At the DFT-PBE level, NbScC2 (R-3m) (remark: doubtful: it includes the strain energy of another functional's geometry) shows a formation energy of -0.67 eV per atom.
At the DFT-PBE level, Al2GaInSb4 (R3m) (remark: doubtful: it includes the strain energy of another functional's geometry) shows a formation energy of -0.15 eV per atom.
At the PBE+D3 level, In2Bi2As3Br3 (Cm) (remark: doubtful: it includes the strain energy of another functional's geometry) shows a formation energy of -0.40 eV per atom.
According to DFT-PBEsol, ZnAuTi3Hf (Cm) has a formation energy of -0.27 eV per atom.
According to PET-OMat-S (machine-learned potential), a freestanding sheet of GeSb2S2Te2 (R3m) (1 layer) (remark: doubtful: it includes the strain energy of another functional's geometry) has a formation energy of -0.09 eV per atom.
According to MACE-MPA-0 (machine-learned potential), a freestanding sheet of TiZrHfSe6 (P312) (1 layer) (remark: doubtful: it includes the strain energy of another functional's geometry) has a formation energy of -1.25 eV per atom.
At the DFT-PBEsol level, AlGa2BN4 (Amm2) shows a formation energy of -0.80 eV per atom.
At the DFT-PBE level, SnSi2Ge3 (Imm2) (remark: doubtful: it includes the strain energy of another functional's geometry) shows a formation energy of 0.06 eV per atom.